- Ni4GeSi3 (Cmc21), Al substituting for Si (next to 6 Ni and 2 Si), 8.33% Al: HSE06 hybrid DFT mean density of states in a window of roughly ±0.4 eV centred on E_F 0.198 states/eV per atom
- hexagonal Mn4 Sb3 Sn1 (P-6m2, no. 187): GGA-PBEsol mean density of states in a window of roughly ±0.4 eV centred on E_F 0.774 states/eV per atom, spin polarization around the Fermi energy -31.04 %, maximum local spin moment 2.942 μB
- delta-Pd2Al3 (P-3m1, no. 164): HISS mean density of states in a window of roughly ±0.4 eV centred on E_F 0.192 states/eV per atom
- monoclinic La4 O7 Rh1 (C2/m, no. 12), neutral vacant oxygen site (site 3 of 4), supercell of 36 atoms: r²SCAN+D3(BJ)-ATM mean density of states in a window of roughly ±0.4 eV centred on E_F 0.158 states/eV per atom
- monoclinic Ir2 Mg2 Si1 (C2/m, no. 12), silver atom occupying an iridium lattice site, 1 out of 12: r²SCAN+SOC mean density of states in a window of roughly ±0.4 eV centred on E_F 0.357 states/eV per atom
- tetragonal Bi2 Pd4 Sr1 (I4/mcm, no. 140), gold atom occupying a palladium lattice site, with 6.25% gold: r2SCAN meta-GGA mean density of states in a window of roughly ±0.4 eV centred on E_F 0.477 states/eV per atom
- kagome metal KV3Sb5, indium atom occupying an antimony lattice site (3-fold site), 1 out of 15: r2SCAN meta-GGA mean density of states in a window of roughly ±0.4 eV centred on E_F 0.549 states/eV per atom
- cubic In7 Pd3 (Im-3m, no. 229): GGA-PBEsol mean density of states in a window of roughly ±0.4 eV centred on E_F 0.227 states/eV per atom
- B2 CoAl (Pm-3m, no. 221): MS1 mean density of states in a window of roughly ±0.4 eV centred on E_F 0.444 states/eV per atom
- hexagonal Ru1 Sn1 U1 (P-62m, no. 189): OFR2 mean density of states in a window of roughly ±0.4 eV centred on E_F 1.335 states/eV per atom, spin polarization around the Fermi energy 55.41 %, maximum local spin moment 1.586 μB
- monoclinic B2 C1 S3 Zr6 (C2/m, no. 12): WC mean density of states in a window of roughly ±0.4 eV centred on E_F 0.346 states/eV per atom
- Nb2Mo3N5 (P-6m2), S substituting for N (site 3 of 3), 1 in 20: HSEsol mean density of states in a window of roughly ±0.4 eV centred on E_F 0.310 states/eV per atom
- hexagonal N4 Nb1 Ta1 V2 (P-6m2, no. 187), carbon atom occupying a nitrogen lattice site (next to 3 Ta and 3 V), 1 out of 16: r2SCAN meta-GGA mean density of states in a window of roughly ±0.4 eV centred on E_F 0.323 states/eV per atom
- tetragonal Al2 Cu9 Ge1 (P4/mmm, no. 123), neutral interstitial oxygen atom, supercell of 48 atoms: GGA-PBEsol mean density of states in a window of roughly ±0.4 eV centred on E_F 0.291 states/eV per atom
- Pd6AgBi (P4/mmm), neutral N interstitial, 32-atom cell: HISS (remark: doubtful: the average over energy may be far from the value at the Fermi level itself, and can even change the other way) mean density of states in a window of roughly ±0.4 eV centred on E_F 0.282 states/eV per atom
- tetragonal Al1 Ca1 Si1 (I41md, no. 109), germanium atom occupying a silicon lattice site, 1 out of 10: MS0 mean density of states in a window of roughly ±0.4 eV centred on E_F 0.326 states/eV per atom